Calculated properties

Task: estimate the r2SCAN+U result for MgMnGeO4 (Pnma).
Answer: shear modulus μ 56 GPa and Young's modulus E 146 GPa

Task: estimate the r2SCAN meta-GGA result for Hf2MoSi2 (P4/mbm, No. 127).
Answer: shear modulus μ 118 GPa and Young's modulus E 292 GPa

Task: estimate the r2SCAN meta-GGA result for GdNi5 (P6/mmm).
Answer: shear modulus μ 77 GPa and Young's modulus E 199 GPa

Task: estimate the r2SCAN meta-GGA result for La3MgN (Pm-3m).
Answer: shear modulus μ 36 GPa and Young's modulus E 89 GPa

Task: estimate the r2SCAN+rVV10 result for Nb5Pd2 (I4/mmm, No. 139).
Answer: shear modulus μ 45 GPa and Young's modulus E 124 GPa

Task: estimate the r2SCAN meta-GGA result for CaTa2Ru3 (P4/mmm).
Answer: shear modulus μ 86 GPa and Young's modulus E 216 GPa

Q: What does r2SCAN meta-GGA give for HfTi3N (C2/m, No. 12)?
A: The shear modulus μ is 90 GPa and the Young's modulus E is 226 GPa.

Task: estimate the r2SCAN+rVV10 result for K2Y4Cu4Se9 (C2/m, No. 12).
Answer: shear modulus μ 31 GPa and Young's modulus E 78 GPa